Computed values

CAM-B3LYP predicts that N on the S site (N_S) (next to 3 Hf) in trigonal Hf1 S2 Se4 Sn2 (P3m1, No. 156) (1/8 substitution) (remark: doubtful: a missing or small moment may come from starting with too little spin, or none) has a calculated largest energy gap near the Fermi level of 1.633 eV, a total spin magnetic moment of the cell of 0.000 μ_B and a maximum site-projected spin moment of 0.000 μ_B.

PBEsol predicts that a neutral Cu vacancy (V_Cu) (site 2 of 7) in orthorhombic Cu14 Mn1 Zn1 (Amm2, No. 38) (48-atom host supercell) has a DOS within ~0.4 eV of EF of 0.411 states/eV per atom, a spin polarization near EF of -26.43 %, a total spin magnetic moment of the cell of 11.52 μ_B and a maximum site-projected spin moment of 3.498 μ_B.